1. Cu₂GeSe₃ (010) [Cc] covered by NaI (110) [Fm3̄m]: r²SCAN+rVV10 work of separation 0.277 J/m², shortest distance across 2.73 Å, interface dipole -0.505 eV